Computed values

At the RPBE//rev-vdW-DF2 level, the surface reaction SiH<sub>3</sub>N(CH<sub>3</sub>)<sub>2</sub>* → SiH<sub>2</sub>N(CH<sub>3</sub>)<sub>2</sub>* + H* on the Si-terminated IrSi(011) surface (axes b < a < c) (remark: not checked against measurements; a pose with a barely broken bond is lower) shows a reaction energy (each species adsorbed separately) of -1.40 eV. According to r2SCAN+rVV10//rev-vdW-DF2, TaH* → Ta* + H* on Si-terminated TaSi<sub>2</sub>(10-12) (remark: this method puts whole depositions too far uphill; the surface itself rearranges) has a reaction energy (each species adsorbed separately) of 0.19 eV. At the optB88-vdW//rev-vdW-DF2 level, the reaction Al(CH3)2Cl* + TaCl5* → Al(CH3)2Cl2* + TaCl4* on Al-terminated Al3Ta(110) (remark: this method puts whole depositions too far uphill; the program warned about an electronic state) shows a reaction energy (each species adsorbed separately) of -0.86 eV. At the HSE06-D3(BJ)//r2SCAN+rVV10 level, the reaction [C5H7O2]* + Ru(tmm)(CO)3 → [C5H7O2]Ru(tmm)(CO)2* + CO (Ru(tmm)(CO)3 = tricarbonyl(trimethylenemethane)ruthenium) at a full inhibitor layer of acetylacetone (enol) (bound by Hacac + OH* → C5H7O2* + H2O; 2.8 per nm²) on Cu<sub>2</sub>O(100) with 5.6×10¹⁴ cm⁻² bridging OH (copper native oxide model) (1.43 nm² cell) (remark: not checked against measurements) shows a reaction energy (from the separated reactants to the adsorbed products) of 0.96 eV. At the ωB97M-V//r2SCAN+rVV10 level, the reaction Ga-O-H* + Hf(NMe2)4 → Ga-O-Hf(NMe2)3* + HNMe2 (next cycle's ligand exchange; following O-H* + GaMe3 → O-GaMe2* + CH4 and then O-GaMe2* + H2O → O-GaMe(OH)* + CH4 and then O-GaMe(OH)* + H2O → O-Ga(OH)2* + CH4; the grafted Ga is bonded to one O and one OH of the surface) on α-cristobalite SiO<sub>2</sub>(101) with single silanols (one OH per surface Si) at 4.9 per nm² (1.63 nm² cell) (remark: not checked against measurements) shows a reaction energy (from the separated reactants to the separated products, at the best site found) of -1.68 eV. At the r2SCAN+rVV10//rev-vdW-DF2 level, SiBrCH₃* → SiCH₃* + Br* on the Si-terminated Mo₃Si(110) surface (remark: not checked against measurements) shows a reaction energy (each species adsorbed separately) of -0.12 eV. At the r2SCAN+rVV10//rev-vdW-DF2 level, the reaction Mo((CH3)3CN)2Cl2* + Si(CH3)3* → Mo((CH3)3CN)2Cl* + SiCl(CH3)3* on Mo(110) (remark: this method puts whole depositions too far uphill) shows a reaction energy (each species adsorbed separately) of 1.63 eV. At the optB88-vdW//r2SCAN+rVV10 level, the reaction MoCl5 → MoCl4* + Cl* at a full inhibitor layer of ethanol (bound by EtOH → C2H5O* + ½ H2; 6.7 per nm²) on bare TiN(100) slab (1.78 nm² cell) (remark: not checked against measurements; a product has no bond to the surface, and might desorb) shows a reaction energy (from the separated reactants to the adsorbed products) of -1.41 eV.